DFT results

When Ga8As7N (F-43m) is calculated with r2SCAN meta-GGA, the spectral reflectance R(λ) at 450 nm is 37 %, the spectral reflectance R(λ) at 550 nm is 32 %, the spectral reflectance R(λ) at 633 nm is 31 % and the spectral reflectance R(λ) at 650 nm is 31 %.
When B19′ ZrCu is calculated with r2SCAN meta-GGA, the bare Drude plasma energy is 3.06 eV, the smallest principal Drude plasma energy ħω_p is 2.74 eV, the first (lowest) plasmon energy is 14.84 eV, the −ε′/ε″ (633 nm) is 0.38, the solar absorptance αs (opaque) is 40 % and the light transmittance τv of a 10 nm layer is 29 %.
We ran r2SCAN meta-GGA on TaWB2 (tantalum tungsten boride) (Amm2) and found that its orbital-resolved DOS at EF for Ta 5d (eV⁻¹ per Ta atom) is 0.52, its orbital-resolved DOS at EF for W 5d (eV⁻¹ per W atom) is 0.57 and its orbital-resolved DOS at EF for B 2p (eV⁻¹ per B atom) is 0.088.
When AsSeS (C2/m) is calculated with r²SCAN + SOC, the spin-splitting energy ΔE (VB) is 0.00 meV, the valence-band spin-splitting coefficient α is 0.00 eV Å, the spin-splitting energy ΔE (CB) is 0.00 meV and the conduction-band spin-splitting coefficient α is 0.00 eV Å.
We ran r2SCAN meta-GGA on ZnIn2SnF6 (zinc indium tin fluoride) (R-3) and found that its avg. Bader vol. (Zn) is 8.8 Å³, its avg. Bader vol. (In) is 24.6 Å³, its avg. Bader vol. (Sn) is 21.2 Å³ and its avg. Bader vol. (F) is 13.5 Å³.
We ran r2SCAN meta-GGA on intermetallic Lu2OsAg (Fm-3m) and found that its V/N is 19.8 Å3/atom.
When Ce3Ru4Ge13 (cerium ruthenium germanide) (P42mc) is calculated with r2SCAN meta-GGA, the number of electrons in occupied 4s states per Ge atom is 1.4, the occupied Ge 4s band center relative to the Fermi level is -8.26 eV, the number of electrons in occupied 4p states per Ge atom is 2.5 and the occupied Ge 4p band center relative to the Fermi level is -3.05 eV.
We ran r²SCAN + SOC on FrLiCdO2 (francium lithium cadmium oxide) (C2/m) and found that its spin-splitting energy ΔE (VB) is 0.00 meV, its valence-band spin-splitting coefficient α is 0.00 eV Å, its spin-splitting energy ΔE (CB) is 0.00 meV and its conduction-band spin-splitting coefficient α is 0.00 eV Å.
When AsS (Pbcn) is calculated with r²SCAN+rVV10 shifted to the HSE06 gap, the refractive index n along [100] at λ = 589 nm is 3.86, the refractive index along the b axis at 589 nm is 3.24 and the nc(589 nm) is 3.68. Experiment gives AsS (realgar, P21/c) a refractive index of 2.684 (at 589 nm, biaxial crystal) and a refractive index of 2.68 (at 589.6 nm).
We ran r²SCAN+rVV10 on NaHgAuSe2 (sodium mercury gold selenide) (Pccm) and found that its E_f is -0.48 eV atom⁻¹.
When C6H2Cl3OTl (C2/c) is calculated with r²SCAN+rVV10, the dE_g/dP is -117 meV/GPa, the computed band gap volume deformation potential is 1.69 eV, the computed derivative of the smallest direct gap with respect to ln V is 0.73 eV and the bulk modulus −V(∂P/∂V) is 14.4 GPa.
When α-CdSO4 (Pmn21) is calculated with r2SCAN meta-GGA, the elastic shear modulus is 29.2 GPa, the tensile modulus is 76.7 GPa, the ν is 0.31, the D_calc is 4.71 g/cc, the bulk modulus −V(∂P/∂V) is 62.9 GPa and the universal anisotropic index is 0.63. In the lab, CdSO4 (Pmn21) shows a density of 4.7 g/cm³ (288 K).
We ran r²SCAN+rVV10 on PdCr2Ta4Se12 (palladium chromium tantalum selenide) (C2/m) and found that its magnitude of the spin contribution to the chromium magnetic moment in the presence of SOC is 2.71 μ_B and its spin contribution to the total magnetic moment with SOC is 6.20 μB per formula unit.
We ran HSE06 hybrid DFT on LiZn2V3O8 (lithium zinc vanadium oxide) (C2/c) and found that its largest unsigned sphere-projected magnetic moment among vanadium sites is 1.46 μ_B.
We ran r²SCAN shifted to the HSE06 gap on Nd2(C2O4)(HPO3)2·4H2O (P-1) (remark: 4f levels left out) and found that its direct optical absorption onset E_onset at 1 μm⁻¹ is 6.07 eV, its computed absorption edge offset above Eg is 0.45 eV, its direct optical absorption onset E_onset at 10 μm⁻¹ is 6.50 eV, its absorption coefficient at 589 nm from direct transitions is 0.00 per μm and its maximum theoretical PV efficiency for a 0.5-micrometer-thick absorber (direct absorption only) is 0.0 %.
We ran r2SCAN meta-GGA on intermetallic Sc2ZnIn (Fm-3m) and found that its number of electrons in occupied 3d states per Sc atom is 2.0, its occupied Sc 3d band center relative to the Fermi level is -1.60 eV, its number of electrons in occupied 3d states per Zn atom is 9.9, its occupied Zn 3d band center relative to the Fermi level is -7.34 eV, its number of electrons in occupied 5s states per In atom is 1.3 and its occupied In 5s band center relative to the Fermi level is -6.19 eV.
We ran r2SCAN meta-GGA on Hf4Co2AsP (Pm) and found that its ρ × λ (worst axis) is 24.4 ×10⁻¹⁶ Ω m².
We ran r2SCAN meta-GGA on intermetallic LiNi4Al3 (P4/mmm) and found that its CIELAB lightness L* is 75, its colour parameter a* is 7, its b* coordinate in CIELAB colour space is 4 and its chroma in the CIE L*a*b* colour space is 8.
We ran r2SCAN meta-GGA on Ca2Si (calcium silicide) (P63/mmc) and found that its avg. Bader vol. (Ca) is 15.7 Å³ and its avg. Bader vol. (Si) is 46.5 Å³.
When orthorhombic Bi4Ti3O12 (Aea2) is calculated with r2SCAN meta-GGA, the mean atoms-in-molecules (AIM) charge on Bi is 2.00 e, the mean atoms-in-molecules (AIM) charge on Ti is 2.31 e and the mean atoms-in-molecules (AIM) charge on O is -1.24 e.
When K3PaV2O8 (potassium protactinium vanadium oxide) (C2/m) is calculated with r2SCAN meta-GGA, the mh* (10° from a) is 8.6 m0, the b-axis hole effective mass is 9.8 m0 and the hole effective mass at 10° from the c* axis is 25 m0.
We ran r²SCAN+rVV10 on Tl5Br2F3 (C2/m) and found that its mean atoms-in-molecules (AIM) charge on Tl is 0.75 e, its mean atoms-in-molecules (AIM) charge on Br is -0.67 e and its mean atoms-in-molecules (AIM) charge on F is -0.80 e.
We ran r²SCAN+rVV10 on Rb3Pr2HoTe6 (rubidium praseodymium holmium telluride) (C2/m) and found that its mean atoms-in-molecules (AIM) charge on Rb is 0.78 e, its mean atoms-in-molecules (AIM) charge on Pr is 1.79 e, its mean atoms-in-molecules (AIM) charge on Ho is 1.81 e and its mean atoms-in-molecules (AIM) charge on Te is -1.29 e.
We ran r²SCAN+rVV10 on C20H22F4O6S2 (C2) and found that its V/N is 9.6 Å3/atom.
We ran r²SCAN+rVV10 on Ag2S3 (silver sulfide) (Fdd2) and found that its dE_g/dP is -166 meV/GPa, its computed band gap volume deformation potential is 3.89 eV, its computed derivative of the smallest direct gap with respect to ln V is 3.61 eV and its bulk modulus −V(∂P/∂V) is 23.4 GPa.
We ran r2SCAN meta-GGA on intermetallic Ba8Ag2Ga (Cm) and found that its Drude plasma frequency is 1.08 eV, its Fermi-surface rms average of vF is 1.59 ×10⁵ m/s, its electrical resistivity times electron MFP is 71.7 ×10⁻¹⁶ Ω m², its lowest Drude plasma frequency is 0.95 eV, its maximum plasma energy ħω_p is 1.22 eV and its resistivity–mean free path product along the best axis is 59.4 ×10⁻¹⁶ Ω m².
When Ba2SbAt (R-3m) is calculated with r²SCAN+rVV10, the energy above the hull (EAH) is 0.0 meV/atom, the D_calc is 5.41 g/cc and the formation energy with SOC is -1.522 eV atom⁻¹.
We ran r2SCAN meta-GGA on intermetallic Ba3Au4Sn4 (Immm) and found that its E_f is -0.70 eV atom⁻¹.
We ran r2SCAN meta-GGA on ordered Ba0.5Ca0.5Mg (P4/mmm) and found that its orbital-resolved DOS at EF for Ba 5d (eV⁻¹ per Ba atom) is 1.02 and its orbital-resolved DOS at EF for Ca 3d (eV⁻¹ per Ca atom) is 0.79.
When InAl2B28 (indium aluminum boride) (P1) is calculated with r2SCAN meta-GGA, the single-crystal elastic constant C11 is 390 GPa, the single-crystal elastic constant C12 is 80.8 GPa, the single-crystal elastic constant C13 is 84.3 GPa, the single-crystal elastic constant C22 is 399 GPa, the single-crystal elastic constant C23 is 73.6 GPa and the single-crystal elastic constant C33 is 458 GPa.
We ran r2SCAN meta-GGA on LiAlB2O5 (C2/c) and found that its E_f is -2.78 eV atom⁻¹.
We ran r2SCAN meta-GGA on LaCrS3 (lanthanum chromium sulfide) (Pnma) and found that its energy above the hull (EAH) is 0.0 meV/atom, its cohesive energy per atom is 5.06 eV atom⁻¹ and its D_calc is 4.81 g/cc. In the lab, LaCrS3 (monoclinic, P21/c) shows a density of 4.22 g/cm³ (single crystal, X-ray density).